DFT results

PbSnV6 [Pm-3, no. 200], constrained to the V6AlSn lattice
functional: DFT (r2SCAN)
incompressibility: 221 GPa